Computed values

At the MACE-MPA-0 (machine-learned potential) level, K2TaRuO6 [Fm-3m, No. 225] shows a bulk modulus of 166 GPa. According to PET-OMat-S (machine-learned potential), TaMoNiPt [Pmmm] has a bulk modulus of 230 GPa. According to GGA-PBEsol, Eu2Pd3 [Immm, No. 71] has a bulk modulus of 86 GPa. According to HSE, In3AlAsSb3 [P3m1, No. 156] has a bulk modulus of 49 GPa. According to GGA-PBEsol, Mg2LaYNi4Ga4 [C2/m, No. 12] has a bulk modulus of 94 GPa. According to PET-OMat-S (machine-learned potential), GaB3As2PSb [Cm, No. 8] has a bulk modulus of 102 GPa. According to PET-OMat-S (machine-learned potential), Ta3Si4 [I4/mmm, No. 139] has a bulk modulus of 174 GPa. At the GGA-PBEsol level, Ca2PtO4 [Cmmm, No. 65] shows a bulk modulus of 105 GPa.